Compound  System  Theory  Remark  Quadrupole coupling C_Q of ²H [MHz]  Field-gradient asymmetry η
InGaZnO4 (amorphous, quench rate = 3 K/ps)  H atom (neighbours In at 1.83 Å (which has 3 O), In at 1.97 Å (5 O); nearest O at 2.67 and 2.69 Å) at an O vacancy holding one H (charge +1; as H on metal; the missing O was bonded to 2 In and 1 Zn; nearest metals Zn at 2.1 Å, In at 2.1 Å, In at 2.1 Å, Ga at 3.0 Å and Zn at 3.5 Å)  LAK on r²SCAN geometries  such values missed their lab check, which had only other elements; a learned potential made the glass  0.063  0.23
amorphous In-Ga oxide (In:Ga = 3:1)  H atom (of a hydroxyl; nearest O at 0.989 and 1.84 Å; its O has In at 2.23 Å (which has 6 O), In at 2.25 Å (6 O), In at 2.36 Å (6 O)) at interstitial H (charge +1; as a hydroxyl; nearest metals In at 2.6 Å, In at 2.7 Å, In at 2.8 Å, In at 2.9 Å and In at 3.0 Å)  DFT (r2SCAN)  such values missed their lab check, which had only other elements; a learned potential made the glass; includes a lasting rearrangement of the glass  0.222  0.03
In-Zn-O in the amorphous phase (In:Zn at. ratio 5:1)  H atom (neighbours In at 1.89 Å (which has 5 O), In at 1.98 Å (5 O), In at 2.00 Å (5 O); nearest O at 2.39 and 2.39 Å) at an O vacancy holding one H (charge +1; as H on metal; the missing O was bonded to 4 In; nearest metals In at 2.2 Å, In at 2.3 Å, In at 2.5 Å, In at 2.7 Å and Zn at 2.9 Å)  HSE06 on r²SCAN geometries  such values missed their lab check, which had only other elements; a learned potential made the glass  -0.044  0.43
a-In–Ga–Zn–O with cation ratio In:Ga:Zn = 1:1:2  H atom (neighbours In at 1.85 Å (which has 4 O), Zn at 1.98 Å (4 O); nearest O at 2.62 and 2.64 Å) at an O vacancy holding one H (charge +1; as H on metal; the missing O was bonded to 1 In, 1 Ga and 2 Zn; nearest metals Zn at 1.6 Å, In at 2.0 Å, Ga at 2.5 Å, Zn at 3.1 Å and Zn at 3.3 Å)  DFT (r2SCAN)  such values missed their lab check, which had only other elements; a learned potential made the glass; includes a lasting rearrangement of the glass  0.034  0.54